First-principles data

DFT (r2SCAN) run on Sr3NbFe2O9 in P-3m1 finished: electronic density of states near the Fermi level (within about 0.4 eV) = 0.175 states/eV per atom, spin polarization near the Fermi level = 6.83 %, highest spin moment of any atom = 3.678 Bohr magnetons
DFT (r2SCAN) run on BiAgSTe in P4/nmm, tetragonal, (100) facet, film 11.7 angstroms in thickness finished: electronic density of states near the Fermi level (within about 0.2 eV) = 0.065 states/eV per atom
MS0 run on Hf6SnC in R-3 finished: electronic density of states near the Fermi level (within about 0.2 eV) = 0.656 states/eV per atom
hybrid DFT (HSE06) run on NaLiSeO4 in I-4, (100) surface, 10.5 Å film finished: surface energy σ = 0.31 J m-2
DFT (r2SCAN) run on Sc3HfC2S2 in P3m1, (11-20) surface, 5.1 Å film (remark: doubtful) finished: electronic density of states near the Fermi level (within about 0.2 eV) = 0.409 states/eV per atom
DFT (PBEsol) run on WRuO5 in Pmma, orthorhombic, neutral O vacancy defect (Vac_O) (next to 2 Ru), 28-atom supercell, elemental reference states finished: energy of formation = 3.60 eV
PET-OMat-S (machine-learned potential) run on ZnLaAsN in R3m, rhombohedral, (11-20) facet, film 7.9 angstroms in thickness finished: surface energy σ = 0.70 J m-2
DFT (r2SCAN) run on PtSr2I in P21/m, monoclinic, (100) facet, film 12.3 angstroms in thickness finished: surface energy σ = 0.33 J m-2
B3PW91 run on Zn2Ag3CuSi2Te8 in C2, monoclinic finished: theoretical band gap = 1.28 eV
DFT (r2SCAN) run on SrEuCa12 in R-3 finished: magnetic moment = 0.57 Bohr magnetons per atom
PET-OMat-S (machine-learned potential) run on Sn3Ge2 in C2, monoclinic, Sn-site In (In_Sn) (site 1 of 6), 1/18 substitution finished: substitution energy = 0.20 eV
DFT (PBEsol) run on CsCl-type AlRu, Ru-site As (As_Ru), 1/16 substitution finished: electronic density of states near the Fermi level (within about 0.4 eV) = 0.626 states/eV per atom
DFT (PBEsol) run on Mo4W3Ta in Immm, orthorhombic, (010) facet, film 8.9 angstroms in thickness finished: WF = 4.76 eV
DFT (r2SCAN) run on AgRbC2 in P4/mmm, tetragonal, (110) facet, film 15.8 angstroms in thickness finished: EA = 2.36 eV
HSE06+D3(BJ) run on HfTiSnS6 in Cm finished: theoretical minimum direct band gap = 1.581 eV, directionally averaged hole effective mass (harmonic mean) = 0.853 m0
DFT (r2SCAN) run on Au4MgSr2Ge3 in P-4m2, tetragonal, Au-site Ag (Ag_Au) (site 1 of 3), 1/16 substitution finished: substitution energy = 0.34 eV
DFT (LDA) run on Al3GaCo4 in Pmmm, orthorhombic, neutral Co vacancy defect (Vac_Co) (next to 4 Al and 4 Ga), supercell of 32 atoms finished: electronic density of states near the Fermi level (within about 0.4 eV) = 0.473 states/eV per atom
rVV10 run on 14H-PbI2 in P3m1, trigonal, two-dimensional crystal, 1L finished: ionization potential = 6.46 eV
r2SCAN+D3(BJ) run on Hf2PtSe4Te2 in Cm, sheet, 1 layer finished: formation enthalpy = -0.88 eV atom⁻¹
HISS run on CoCs2S2F in P-3m1, trigonal, Cs-site Tl (Tl_Cs), 1/8 substitution finished: theoretical largest energy gap near the Fermi level = 2.290 eV, theoretical HOMO-LUMO gap = 2.290 eV
DFT (r2SCAN) run on GaCaSrSi in Amm2, orthorhombic, Ca-site Na (Na_Ca), 1/7 substitution finished: a = 4.145 angstrom, lattice constant b = 4.569 angstrom, length of lattice vector c = 11.53 angstrom, avg. dopant–NN distance (7 neighbors) = 3.285 angstrom, volumetric strain based on volume per atom = -0.056 %
r2SCAN+rVV10 run on Sn2Bi3InSe8 in C2/m finished: theoretical largest energy gap near the Fermi level = 0.467 eV, theoretical HOMO-LUMO gap = 0.467 eV
DFT (r2SCAN) run on GdY2Zn6Al6 in Fmmm finished: electronic density of states near the Fermi level (within about 0.4 eV) = 0.260 states/eV per atom, spin polarization near the Fermi level = -4.10 %, highest spin moment of any atom = 7.200 Bohr magnetons, mixing energy relative to YZn2Al2 and GdZn2Al2 in the I4/mmm structure = 0.047 meV per atom
hybrid DFT (HSE06) run on brownmillerite-type Al2Ca2O5, Al-site Rh (Rh_Al) (4-fold site), 1/8 substitution (remark: doubtful) finished: theoretical largest energy gap near the Fermi level = 2.042 eV